DFT results

r2SCAN+U gives tetragonal KBaUO4 in I4mm, #107 a magnitude of the Ba quadrupole coupling constant of 63.3 MHz and a highest Ba NQR frequency of 31.7 MHz.
DFT (r2SCAN) predicts that tetragonal MoMn2PtN in P4/mmm, #123 has a magnitude of the Mn quadrupole coupling constant of 41.6 MHz, a highest Mn NQR frequency of 11.2 MHz, an EFG Vzz (N) of -2.37 ×10²¹ V/m², a quadrupole asymmetry parameter for nitrogen of 0.00, a magnitude of the N quadrupole coupling constant of 1.17 MHz and a highest N NQR frequency of 0.880 MHz.
DFT (r2SCAN) gives 2H delafossite CuInO2 a magnitude of the In quadrupole coupling constant of 145 MHz, a highest In NQR frequency of 24.2 MHz, an EFG Vzz (O) of 1.51 ×10²¹ V/m², a quadrupole asymmetry parameter for oxygen of 0.00, a magnitude of the O quadrupole coupling constant of 0.937 MHz and a highest O NQR frequency of 0.281 MHz.
r2SCAN+rVV10 predicts that Cs2PtVS4 in Fddd has a magnitude of the V quadrupole coupling constant of 3.87 MHz, a highest V NQR frequency of 0.799 MHz, an EFG Vzz (S) of 9.03 ×10²¹ V/m², a quadrupole asymmetry parameter for sulfur of 0.47, a magnitude of the S quadrupole coupling constant of 15.2 MHz and a highest S NQR frequency of 7.85 MHz.
DFT (r2SCAN) gives orthorhombic HfZrPdCu in Amm2, #38 a magnitude of the Zr quadrupole coupling constant of 8.17 MHz, a highest Zr NQR frequency of 2.32 MHz, an EFG Vzz (Pd) of 9.96 ×10²¹ V/m², a quadrupole asymmetry parameter for palladium of 0.01, a magnitude of the Pd quadrupole coupling constant of 159 MHz and a highest Pd NQR frequency of 47.7 MHz.
r2SCAN+U gives RbCeCoF6 in Imma a magnitude of the Co quadrupole coupling constant of 87.1 MHz and a highest Co NQR frequency of 17.2 MHz.
DFT (r2SCAN) gives tetragonal TiV4Cr in P4/mmm, #123 a magnitude of the Cr quadrupole coupling constant of 7.78 MHz and a highest Cr NQR frequency of 3.89 MHz.
DFT (r2SCAN) predicts that orthorhombic La2Pt9Zn in Cmmm, #65 has a magnitude of the Zn quadrupole coupling constant of 23.1 MHz and a highest Zn NQR frequency of 6.57 MHz.
DFT (r2SCAN) gives NiCuSb4 in P21/c a magnitude of the Cu quadrupole coupling constant of 5.70 MHz and a highest Cu NQR frequency of 2.85 MHz.
DFT (r2SCAN) predicts that YAgZn in P63/mmc has a magnitude of the Zn quadrupole coupling constant of 27.4 MHz and a highest Zn NQR frequency of 8.22 MHz.
DFT (r2SCAN) predicts that orthorhombic NiPd4Al in Cmmm, #65 has a magnitude of the Al quadrupole coupling constant of 1.93 MHz and a highest Al NQR frequency of 0.562 MHz.
r2SCAN+rVV10 predicts that monoclinic Ba2MgIn2Sb4 in C2/m, #12 has a magnitude of the Mg quadrupole coupling constant of 2.67 MHz, a highest Mg NQR frequency of 0.752 MHz, an EFG Vzz (In) of 8.85 ×10²¹ V/m², a quadrupole asymmetry parameter for indium of 0.64, a magnitude of the In quadrupole coupling constant of 165 MHz and a highest In NQR frequency of 26.6 MHz.
r2SCAN+rVV10 gives tetragonal Cs2OsBrCl5 in I4mm, #107 a magnitude of the Br quadrupole coupling constant of 276 MHz and a highest Br NQR frequency of 138 MHz.
r2SCAN+rVV10 gives monoclinic Ta2PtSe4S2 in C2/m, #12 a magnitude of the S quadrupole coupling constant of 11.4 MHz and a highest S NQR frequency of 5.73 MHz.
DFT (r2SCAN) gives tetragonal GdCuGa3 in I4mm, #107 a magnitude of the Cu quadrupole coupling constant of 5.13 MHz and a highest Cu NQR frequency of 2.56 MHz.
r2SCAN+U gives CsMnPO4 in Pna21 a magnitude of the Mn quadrupole coupling constant of 10.0 MHz, a highest Mn NQR frequency of 3.00 MHz, an EFG Vzz (P) of 0.27 ×10²¹ V/m² and a quadrupole asymmetry parameter for phosphorus of 0.42.